According to DFT (r2SCAN), a Pd_Si center in α-quartz silica in P3_221 (net spin 0 μB at charge -2 and 1 μB at charge -3) (remark: a lower electronic state was found; an unsure charge correction; one vibration describes it poorly; one charge would lose its carrier to a band; a lower state was found; such barriers missed their lab check, and real ones can be far lower) has a classical capture barrier from the configuration-coordinate curves (electron capture at charge -2) of 1.24 eV.

At the RPBE + defect scattering theory level, a Ti_Si center in cubic NiSi2 (nickel disilicide) in Fm-3m (remark: not checked against measurements; the real crystal may never be dilute in its defects) shows a residual resistivity in the dilute limit of 15.3 μΩ cm per at.%.

At the transition-state theory on PBE0-D3(BJ) level, the gas-phase reaction MgEt2 + NH3 → MgEt(NH2) + C2H6 (remark: not checked against measurements; the barrier from the reactants' complex may be much higher) shows a log10 of the rate per molecule in s⁻¹ under 100 Pa of the co-reactant (200 °C) of 3.1, a log10 of the rate per molecule in s⁻¹ under 100 Pa of the co-reactant (300 °C) of 3.0 and a log10 of the rate per molecule in s⁻¹ under 100 Pa of the co-reactant (400 °C) of 3.0.

According to PBE0-D3(BJ)//ωB97X-D3(BJ), the gas-phase ion-pair formation e⁻ + Co(CO)2(NO)(CNMe) → Co(CO)2(CNMe)⁺ + NO⁻ + e⁻ (CNMe: methyl isocyanide) (remark: not checked against measurements) has a thermochemical threshold energy at 0 K of 7.81 eV.

According to ωB97M-V//ωB97X-D3(BJ), the gas-phase reaction e + Mo(CO)5(OH2) → H2O⁺ + Mo(CO)5 + 2e (remark: not checked against measurements) has a thermochemical threshold energy at 0 K of 13.23 eV.

At the ωB97M(2)//PBE0-D3(BJ) level, the gas-phase reaction LaCp3(CO) → LaCp3 + CO (remark: not checked against measurements) shows a bond dissociation enthalpy at 298 K of 40.1 kJ/mol.

According to CCSD(T)//ωB97X-D3(BJ), the gas-phase dissociation SiF2ClBr → SiF2Cl + Br (remark: not checked against measurements) has a bond dissociation energy at 0 K of 4.15 eV.

According to DFT (r2SCAN), a Zn atom (bonded to 3 O and 1 H; to 4 O without the defect; 1.92 Å from the defect) at an O vacancy holding two H (charge 0; as two H on metals; the missing O was bonded to 1 In, 2 Ga and 1 Zn; nearest metals Zn at 1.9 Å, Ga at 2.0 Å, In at 2.2 Å, Ga at 3.0 Å and Ga at 3.2 Å) in amorphous oxide with a metal composition of In:Ga:Zn = 1:2:1 (remark: not checked against measurements; a learned potential made the glass; includes a lasting rearrangement of the glass; with the core hole its sign may differ) has an initial-state Zn 1s binding-energy shift (relative to its element's mean in the defect-free film) of 0.30 eV and an initial-state Zn 1s binding-energy shift (relative to the same atom without the defect) of 0.72 eV.

According to DFT (r2SCAN), near-interface N_O with added F in a-SiO2/a-InGaZnO4 (model 2) (1.5 Å into the amorphous InGaZnO4 from interface 1) (remark: one site in one model; a metastable level in HSE06; the glass itself may hold the carrier; includes a wider rearrangement of the stack; the same calculation in HSE06 missed its lab check) has a transition level above valence band of amorphous InGaZnO4 (+2/+1) of 1.06 eV and a transition level above valence band of amorphous InGaZnO4 (+1/0) of 0.59 eV.

According to PBE0-D3(BJ), gaseous AlMeCl2(NCMe) (NCMe: acetonitrile) has a dipole moment of 9.35 D, a HOMO energy of -7.65 eV, a theoretical HOMO-LUMO gap of 6.43 eV, a zero-point energy of 226.1 kJ/mol, a standard entropy at 298 K of 443 J/(mol K) and a harmonic wavenumber of the strongest infrared band of 518 cm-1.

At the ωB97M-V/C-PCM//B3LYP-D4 level, the Si etch reaction in which HO2⁻(aq) cleaves the Si-Si bond of the model cluster Si(SiH3)F2-SiH3 and retains its own O-O bond (3 further explicit waters, etchant at 1 mol/L, associative path) (remark: this method missed its lab check; the change with temperature is unreliable; rough, as its top isn't a saddle) shows a log10 of the Eyring rate per bond in s⁻¹ (80 °C, 1 mol/L of etchant) of 1.2.

According to PBEsol (partly with r2SCAN force constants) + T-matrix and Boltzmann transport, a Na_Ga center in rhombohedral ZnInGaO4 (indium gallium zinc oxide) in R3m (ordered model, charge -2, no free-carrier scattering, 1e20 defects/cm³) (remark: the same calculation in r2SCAN missed its lab check on dopants that give free carriers; the defect's scattering is probably a little low; the real, disordered material conducts heat much less well) has a lattice thermal conductivity at 300 K (perpendicular to c) of 21.5 W/(m K) and a lattice thermal conductivity at 300 K (along c) of 16.2 W/(m K).

At the ωB97M-V//r2SCAN+rVV10 level, an inhibitor layer of iodoethane (bound by EtI + H* → C2H5* + HI) on non-crystalline Si3N4 with 4.3 surface NH2 and 4.3 surface NH per square nanometer (1.16 nm² cell) (remark: r2SCAN+rVV10 missed its lab check on layers' densities and losses; one patch of a glass that a learned potential made; the full layer is unfavourable at 200 °C and 100 Pa; the slab has a lower form; this layer may not form) shows a saturation coverage (until sites run out or further molecules gain over 0.5 eV less than the first) of 5.2 molecules per nm².

At the PBEsol on HSE06 geometries level, the H_i–N_O pair in monoclinic zirconia (charge -1, spin 1/2, on the O site with 3 Zr at a mean 2.09 Å, about C1 symmetry, nucleus: Zr with 7 O at 2.09 to 2.27 Å, 3.3 Å from the atom with the most spin) (remark: this charge is never the stable one) shows a net spin on the atom (in its Voronoi cell) of 0.137 electrons.

At the transition-state theory on optB88-vdW//r2SCAN+rVV10 level, HfCl4 adsorbed on a full inhibitor layer of trichloro(propyl)silane (bound by Si(nPr)Cl3 → SiC3H7Cl2* + Cl*; 2.0 per nm²) on bare Cu(111) surface (1.48 nm² cell) (remark: not checked against measurements; the adsorbed precursor has a lower state, perhaps behind a barrier; with estimated vibrations) shows a log10 of the rate constant of molecular desorption in s⁻¹ (150 °C) of 10.9, a log10 of the rate constant of molecular desorption in s⁻¹ (250 °C) of 12.0 and a log10 of the rate constant of molecular desorption in s⁻¹ (350 °C) of 12.7.

At the DFT-PBEsol level, the bcc Mo Σ3(111)[1-10] symmetric tilt grain boundary with interstitial C (one C atom per 0.17 nm² of boundary, pulled along its normal at 0 K with the lateral lattice held, 30-site bicrystal 4.5 Å across at its narrowest with boundaries 14 Å apart, strain counted from the clean bicrystal's length, tension positive) (remark: not fully relaxed; a rearranged structure's, as it has already given way in part) shows a normal stress (at 27.75% strain) of 28.6 GPa, a normal stress (at 28.5% strain) of 28.4 GPa and a normal stress (at 30% strain) of 27.8 GPa.